Computed values

Formula	Space group	System	Theory	Remark	Result	observed
TaPt3Se8	P-3m1	P substituting for Se (site 2 of 4), 1 in 24	r2SCAN+D3(BJ)	-	unit-cell parameter a 3.671 Å; length of lattice vector c 21.96 Å; average of the 3 shortest interatomic distances from the doping site 2.368 Å; per-atom volume change ΔV/V0 -2.501 %	-
ordered Mg0.5Zn0.5SiP2	I-4	substitutional selenium impurity at the phosphorus site, sublattice concentration 1/16	DFT-r2SCAN	-	unit-cell parameter a 5.549 Å; length of lattice vector c 10.42 Å; average of the 4 shortest interatomic distances from the doping site 2.525 Å; per-atom volume change ΔV/V0 0.728 %	-
Zn8Pd4Y	C2/m	-	DFT-r2SCAN	-	unit-cell parameter a 10.20 Å; b 8.680 Å; length of lattice vector c 5.411 Å	-
Mo4Ti2Si5	C2/c	-	DFT-r2SCAN	-	unit-cell parameter a 9.219 Å; b 16.34 Å; length of lattice vector c 5.033 Å	-
PdZrTe4	P-3m1	substitutional molybdenum impurity at the zirconium site, sublattice concentration 1/4	r2SCAN+rVV10	-	unit-cell parameter a 4.004 Å; length of lattice vector c 12.00 Å; average of the 6 shortest interatomic distances from the doping site 2.841 Å; per-atom volume change ΔV/V0 -1.229 %	-
L12 FeNi3	-	substitutional bismuth impurity at the nickel site, sublattice concentration 1/24	DFT-PBEsol	-	unit-cell parameter a 3.534 Å; average of the 12 shortest interatomic distances from the doping site 2.616 Å; per-atom volume change ΔV/V0 4.045 %	-
ordered In0.75Ga0.25P0.75As0.25	Amm2	substitutional titanium impurity at the gallium site, sublattice concentration 1/4	DFT-r2SCAN	-	unit-cell parameter a 4.156 Å; b 8.292 Å; length of lattice vector c 11.67 Å; average of the 4 shortest interatomic distances from the doping site 2.494 Å; per-atom volume change ΔV/V0 0.664 %	-
L21 AlNi2V	-	substitutional iron impurity at the nickel site, sublattice concentration 1/16	DFT-r2SCAN	doubtful	unit-cell parameter a 5.758 Å; average of the 8 shortest interatomic distances from the doping site 2.498 Å; per-atom volume change ΔV/V0 0.509 %	-
BiIn2LaTe4	P2/m	-	DFT-r2SCAN	-	unit-cell parameter a 7.974 Å; b 4.585 Å; length of lattice vector c 8.296 Å	-
NiSe	P-3m1	-	r2SCAN+rVV10	-	unit-cell parameter a 3.726 Å; length of lattice vector c 6.135 Å; mass density 6.199 g cm⁻³; mean nearest-neighbour distance 2.304 Å; average layer spacing d_avg 6.135 Å	NiSe (phase not stated): density = 7.2 g/cm³ (300 K)
Cu3Ni2Rh2	C2/m	-	DFT-PBEsol	-	unit-cell parameter a 4.473 Å; b 2.585 Å; length of lattice vector c 14.51 Å; mass density 10.23 g cm⁻³; mean nearest-neighbour distance 2.504 Å; mean interatomic distance between rhodium and its 12 nearest neighbouring atoms 2.585 Å	-
VHf6CN6	I4/mmm	substitutional tungsten impurity at the hafnium site (site 3 of 3), 16.7% W doping	DFT-r2SCAN	-	unit-cell parameter a 3.142 Å; length of lattice vector c 31.58 Å; average of the 6 shortest interatomic distances from the doping site 2.219 Å; per-atom volume change ΔV/V0 -1.884 %	-